How well do first-principles methods describe Ta4AlC3 MAX phase?

Lattice constant c
- calculated, r²SCAN0: 24.05 Å
- calculated, DFT-PBE: 24.26 Å
- calculated, r²SCANh: 24.11 Å
- calculated, DFT (LDA): 23.89 Å
- calculated, revPBE: 24.34 Å
- calculated, DFT-PBEsol: 24.07 Å
- calculated, RPBE: 24.37 Å
- calculated, r²SCAN+D3: 24.07 Å
- calculated, OFR2: 24.11 Å
- calculated, PBE+D3: 24.02 Å
- calculated, PBE0: 24.09 Å
- calculated, DFT-HSE06: 24.12 Å
- calculated, HSE06+D3: 23.82 Å
- calculated, DFT-r2SCAN: 24.17 Å
- lab: 24.08 Å (413 MAX, powder)
- lab: 24.1 Å (α, 413 MAX phase)
- lab: 23.71 Å (β, 413 MAX phase)
- lab: 23.7 Å (β (413 MAX phase))

Bulk modulus
- calculated, B3LYP: 237 GPa
- calculated, rVV10: 231 GPa
- calculated, r²SCAN+D4: 251 GPa
- calculated, r²SCAN, Reuss's bound at 300 K: 240 GPa
- calculated, DFT-PBE: 235 GPa
- calculated, r²SCAN+rVV10: 252 GPa
- calculated, DFT-PBEsol: 249 GPa
- calculated, BLYP: 216 GPa
- calculated, DFT-HSE06: 254 GPa
- calculated, RPBE: 227 GPa
- calculated, r²SCAN0: 263 GPa
- calculated, PBE0: 257 GPa
- calculated, DFT-r2SCAN: 249 GPa
- calculated, SCAN: 251 GPa
- lab: 260 GPa

Lattice constant a
- calculated, DFT-HSE06: 3.081 Å
- calculated, HSE06+D3: 3.049 Å
- calculated, DFT-PBE: 3.137 Å
- calculated, rVV10: 3.118 Å
- calculated, DFT (LDA): 3.058 Å
- calculated, optB88-vdW: 3.101 Å
- calculated, r²SCAN+D4: 3.084 Å
- calculated, LAK: 3.106 Å
- calculated, DFT-PBEsol: 3.077 Å
- calculated, vdW-DF2: 3.152 Å
- calculated, PBE0: 3.081 Å
- calculated, r²SCANh: 3.081 Å
- calculated, BEEF-vdW: 3.099 Å
- calculated, DFT-r2SCAN: 3.125 Å
- lab: 3.1 Å (α)
- lab: 3.11 Å (α, 413 MAX phase)
- lab: 3.087 Å (β (413 MAX phase))